Simulation summary

CaLaIrPt in Amm2; PET-OMat-S (machine-learned potential); lowest ω_opt(Γ) (< 0 if imaginary) 63.45 cm^-1
Cu2ZnPbS4 in Ama2; PET-MAD-S 1.6 (machine-learned potential); lowest ω_opt(Γ) (< 0 if imaginary) 35.80 cm^-1
Mg2Ru3O8 in C2/m; DFT (PBEsol); lowest ω_opt(Γ) (< 0 if imaginary) -229.5 cm^-1
SrCo3B in Imma; MACE-MPA-0 (machine-learned potential); lowest ω_opt(Γ) (< 0 if imaginary) 45.67 cm^-1
AuSb2 in Fm-3m; DFT (PBEsol); lowest ω_opt(Γ) (< 0 if imaginary) 85.45 cm^-1
Pt2AgSn4 in R-3m; PET-MAD-S 1.6 (machine-learned potential); lowest ω_opt(Γ) (< 0 if imaginary) 46.33 cm^-1
RuGa2Al6 in P-62m; MACE-MPA-0 (machine-learned potential); lowest ω_opt(Γ) (< 0 if imaginary) 90.26 cm^-1
Mn6O in P-31m; DFT (PBEsol); lowest ω_opt(Γ) (< 0 if imaginary) 139.5 cm^-1
EuCu in P6_3/mmc; r2SCAN meta-GGA; lowest ω_opt(Γ) (< 0 if imaginary) 21.50 cm^-1
Ti2MoPd in P4/mmm; MACE-MPA-0 (machine-learned potential); lowest ω_opt(Γ) (< 0 if imaginary) 123.6 cm^-1
RbAg2PS4 in I-42m, on the lattice of KAg2PS4; DFT (PBEsol); lowest ω_opt(Γ) (< 0 if imaginary) 26.69 cm^-1; one-third of the trace of the high-frequency dielectric tensor 6.360; orientationally averaged refractive index in the long-wavelength limit 2.522
Na2Nb2Se3Te in P3m1; r2SCAN meta-GGA; lowest ω_opt(Γ) (< 0 if imaginary) 38.19 cm^-1